Sc3SiSe (space group P21/m), (100) surface, 14.9 Å film / HSE12 / mean density of states in a window of roughly ±0.2 eV centred on E_F: 0.373 states/eV per atom
ScCu₄P₂ (space group R-3m, no. 166), (11-20) surface, 9.8-Å-thick slab / r2SCAN meta-GGA / mean density of states in a window of roughly ±0.2 eV centred on E_F: 0.275 states/eV per atom
Hf₂Ni₂Zn₃ (space group C2/m, no. 12) / TASK / mean density of states in a window of roughly ±0.2 eV centred on E_F: 0.450 states/eV per atom
Ca₃Mg₄Sc (space group P4/mmm, no. 123), (110) surface, 8.0-Å-thick slab / r2SCAN+D3(BJ) / mean density of states in a window of roughly ±0.2 eV centred on E_F: 1.059 states/eV per atom
LaRu₂GeP (space group I4mm, no. 107), (100) surface, 8.3-Å-thick slab / r2SCAN meta-GGA / mean density of states in a window of roughly ±0.2 eV centred on E_F: 0.505 states/eV per atom
Pt₂Ga₂Al (space group P-3m1, no. 164), (10-10) surface, 11.0-Å-thick slab / rev-vdW-DF2 / mean density of states in a window of roughly ±0.2 eV centred on E_F: 0.336 states/eV per atom
PtAl₃ (space group Pnma, no. 62), (100) surface, 10.2-Å-thick slab / HSE12s (remark: doubtful) / mean density of states in a window of roughly ±0.2 eV centred on E_F: 0.270 states/eV per atom
LaYIrGa, (010)-oriented slab, thickness t ≈ 10 Å (ordered-cell indices), In substitution at the outermost Ga sites / vdW-DF-C09 / mean density of states in a window of roughly ±0.2 eV centred on E_F: 0.806 states/eV per atom
RhCu₃Al₆ (space group P3m1, no. 156) / DFT (PBEsol) / mean density of states in a window of roughly ±0.2 eV centred on E_F: 0.183 states/eV per atom / Hill shear modulus: 79.96 GPa / VRH-averaged elastic modulus E: 197.7 GPa / elastic stiffness c11: 225.1 GPa / elastic stiffness c12: 84.29 GPa / elastic stiffness c13: 51.72 GPa
DyCuAs2 (space group P4/nmm) / HSE06 hybrid DFT (remark: doubtful) / mean density of states in a window of roughly ±0.2 eV centred on E_F: 0.188 states/eV per atom
SrCo2Ga2 (space group I4/mmm), (100) surface, 8.3 Å film / r2SCAN meta-GGA (remark: doubtful) / mean density of states in a window of roughly ±0.2 eV centred on E_F: 0.469 states/eV per atom / spin polarisation in the vicinity of the Fermi level: -19.19 %
Mg₆MnGa₂, (10-10)-oriented slab, thickness t ≈ 14 Å (ordered-cell indices), Sn substitution at the outermost Ga sites / DFT (PBEsol) / mean density of states in a window of roughly ±0.2 eV centred on E_F: 0.631 states/eV per atom / spin polarisation in the vicinity of the Fermi level: -33.15 % / highest spin moment of any atom: 3.211 μ_B
Sn₃CuO₄ (space group Amm2, no. 38) / HSE06 hybrid DFT / mean density of states in a window of roughly ±0.2 eV centred on E_F: 0.154 states/eV per atom
SmNi2B2C (space group I4/mmm) / DFT (PBEsol) / mean density of states in a window of roughly ±0.2 eV centred on E_F: 1.665 states/eV per atom / spin polarisation in the vicinity of the Fermi level: 79.94 % / highest spin moment of any atom: 5.238 μ_B
V₂Mo (space group I4/mmm, no. 139), (110) surface, 12.8-Å-thick slab / HSE06 hybrid DFT / mean density of states in a window of roughly ±0.2 eV centred on E_F: 0.869 states/eV per atom
CoNi₂Zn (space group P4/mmm, no. 123), (110) surface, 5.3-Å-thick slab / DFT (PBEsol) / mean density of states in a window of roughly ±0.2 eV centred on E_F: 1.091 states/eV per atom / spin polarisation in the vicinity of the Fermi level: -61.11 % / highest spin moment of any atom: 1.928 μ_B